Simulation summary

Within PET-OMat-S (machine-learned potential), CoPt3 (Pm-3m, no. 221) ((001) biaxial strain, ε = -3%) is found to have a lowest zone-center optical phonon frequency (negative if imaginary) of 94.53 cm^-1. Hg5ZnS2Te4 (P3m1, no. 156) was studied in Stillinger-Weber (force field), where its lowest zone-center optical phonon frequency (negative if imaginary) equals 20.99 cm^-1. Within DFT (r2SCAN), Ca2CuN2 (C2/m) is found to have a lowest zone-center optical phonon frequency (negative if imaginary) of 118.0 cm^-1. Within PBEsol+D3(BJ)+U, SrZnO2 (R-3m, no. 166) (P = 12 GPa) is found to have a lowest zone-center optical phonon frequency (negative if imaginary) of 92.59 cm^-1. Sc2CS (R3m, no. 160) ((0001) biaxial strain, ε = -1%) was studied in DFT (r2SCAN), where its lowest zone-center optical phonon frequency (negative if imaginary) equals 210.9 cm^-1. Cd5Hg2S6Se (Imm2, no. 44) (+2% strain applied along the [100] axis) was studied in Stillinger-Weber (force field), where its lowest zone-center optical phonon frequency (negative if imaginary) equals 40.01 cm^-1. Mg2STe (P3m1, no. 156) (-3% strain applied along the [0001] axis) was studied in hybrid DFT (HSE06), where its lowest zone-center optical phonon frequency (negative if imaginary) equals 32.28 cm^-1. Within hybrid DFT (HSE06), Cd4SSe2Te (P-4m2, no. 115) (P = 6 GPa) is found to have a lowest zone-center optical phonon frequency (negative if imaginary) of 18.83 cm^-1. Within DFT (PBEsol), BeCd3S4 (I-42m, no. 121) is found to have a lowest zone-center optical phonon frequency (negative if imaginary) of 61.17 cm^-1, a lattice thermal conductivity (κxx + κyy + κzz)/3 at 300 K of 7.167 W/m·K, a κL perpendicular to c at 300 K of 7.471 W/m·K and a Tr(κL)/3 at 300 K with zero isotopic mass variance of 7.424 W/m·K. Within DFT (r2SCAN), TaW2Mo (Immm, no. 71) (P = 16 GPa) is found to have a lowest zone-center optical phonon frequency (negative if imaginary) of 163.8 cm^-1. BaAu2Sn2 (I4/mmm) (+1.5% shear strain between [110] and [001]) was studied in DFT (PBEsol), where its lowest zone-center optical phonon frequency (negative if imaginary) equals 44.88 cm^-1. Cd8Se3Te5 (P3m1, no. 156) was studied in DFT (r2SCAN), where its lowest zone-center optical phonon frequency (negative if imaginary) equals 15.11 cm^-1, its lattice thermal conductivity (κxx + κyy + κzz)/3 at 300 K equals 3.454 W/m·K, its κL perpendicular to c at 300 K equals 3.601 W/m·K, its κL along the c axis at 300 K equals 3.160 W/m·K and its Tr(κL)/3 at 300 K with zero isotopic mass variance equals 3.495 W/m·K. SrAuSn2Si (I4mm) was studied in HSE12s, where its lowest zone-center optical phonon frequency (negative if imaginary) equals 65.58 cm^-1. Within DFT (PBEsol), HfSnO4 (I-4m2, no. 119) ((110) biaxial strain, ε = +0.8%) is found to have a lowest zone-center optical phonon frequency (negative if imaginary) of 124.6 cm^-1, a lattice thermal conductivity (κxx + κyy + κzz)/3 at 300 K of 18.57 W/m·K, a κL perpendicular to c at 300 K of 22.61 W/m·K, a κL along the c axis at 300 K of 10.49 W/m·K and a Tr(κL)/3 at 300 K with zero isotopic mass variance of 18.80 W/m·K. Within DFT (r2SCAN), HfTi2C3 (P3m1, no. 156) is found to have a lowest zone-center optical phonon frequency (negative if imaginary) of 115.7 cm^-1. LiCN (Pnma, no. 62) was studied in PET-MAD-S 1.6 (machine-learned potential) (remark: doubtful: it relaxed to a cell whose proportions differ from the given one's by over 8%), where its lowest zone-center optical phonon frequency (negative if imaginary) equals 59.27 cm^-1. TiS2 (C2/m) was studied in DFT (PBEsol), where its lowest zone-center optical phonon frequency (negative if imaginary) equals 61.53 cm^-1. Ba2CeRuO6 (Fm-3m, no. 225) was studied in SevenNet-0 (machine-learned potential), where its lowest zone-center optical phonon frequency (negative if imaginary) equals 37.49 cm^-1. 2H-NbS2 (P63/mmc) (-1.2% biaxial strain in the (0001) plane) was studied in r2SCAN+D3(BJ), where its lowest zone-center optical phonon frequency (negative if imaginary) equals 34.17 cm^-1. SnTe2 (P-3m1, no. 164) was studied in DFT-LDA, where its lowest zone-center optical phonon frequency (negative if imaginary) equals 106.7 cm^-1. Within DFT (r2SCAN), YCuMnGe2 (I-4m2, no. 119) (+0.75% strain applied along the [110] axis) is found to have a lowest zone-center optical phonon frequency (negative if imaginary) of 90.66 cm^-1. Zr2S3Te (P3m1, no. 156) ((0001) biaxial strain, ε = +1%) was studied in r2SCAN+rVV10, where its lowest zone-center optical phonon frequency (negative if imaginary) equals 26.00 cm^-1. Within PET-OMAD-S (machine-learned potential), HfAuIn (F-43m, no. 216) is found to have a lowest zone-center optical phonon frequency (negative if imaginary) of 139.6 cm^-1. Within DFT-LDA, Sn4Se2STe (Cmmm, no. 65) (in the unit cell of Pb4Se2STe) is found to have a lowest zone-center optical phonon frequency (negative if imaginary) of -61.46 cm^-1.